Task: estimate the optPBE-vdW result for rhombohedral barium hexafluorogermanate (space group R-3).
Answer: calculated bandgap energy 5.93 eV

Task: estimate the LDA result for hexagonal NbHfP (space group P-62m).
Answer: average volume per atom 16.1 Å³ per atom

Q: What does mTASK give for monoclinic MoCs2O2S2 (space group C2/c) ((001) biaxial strain, ε = -1.2%)?
A: The calculated E_g^dir is 3.263 eV.

Q: What does HSE06 give for tetragonal GaVZr (space group I4/mmm)?
A: The C33 is 273.4 GPa, the C44 is 102.0 GPa and the ν (Hill average) is 0.284.

Q: What does r2SCAN give for wurtzite-stannite Cu2ZnSiS4?
A: The lowest zone-centre optic mode frequency (negative when imaginary) is 65.73 cm-1, the average high-frequency dielectric constant is 6.695 and the long-wavelength refractive index n_∞ averaged over polarisation directions is 2.588.

Task: estimate the r2SCAN result for rhombohedral RuLaAs2 (space group R-3m).
Answer: elastic-constant Debye temperature T_D 269.1 K

Task: estimate the PET-OMAD-S (machine-learned potential) result for zincblende beryllium selenide (space group F-43m) (+1.12% shear deformation between [001] and [110]).
Answer: strain energy E_s 0.422 meV per atom and shearing stress (τ) 0.719 GPa

Task: estimate the r2SCAN result for KSeO2F (space group P21/m) (+0.8% uniaxial strain along [100]).
Answer: average volume per atom 18.4 Å³ per atom

Q: What does r2SCAN give for trigonal Bi2TiZr3As2 (space group P3m1)?
A: The crystal density is 8.272 g/cm³, the average nearest-neighbor distance ⟨d_NN⟩ is 2.726 angstrom, the a is 3.922 angstrom, the lattice constant c is 13.40 angstrom and the average distance from the As site to its 6 nearest neighbors is 2.654 angstrom.

Task: estimate the PBEsol result for Cu3Ni3Sn2 (space group Fmmm).
Answer: compression modulus 163 GPa

Task: estimate the r2SCAN result for Sn5Ge2Si3 (space group Imm2) (-2.4% biaxial strain in the (100) plane).
Answer: electronic DOS in a window of about ±0.2 eV centered on the Fermi energy 0.094 states/eV per atom, strain energy E_s 11.34 meV per atom and average in-plane stress (σ_xx + σ_yy)/2 (tensile > 0) -2.740 GPa

Task: estimate the r2SCAN+SOC result for Ti2Ge (space group P4/nmm).
Answer: enthalpy of formation -0.65 eV/atom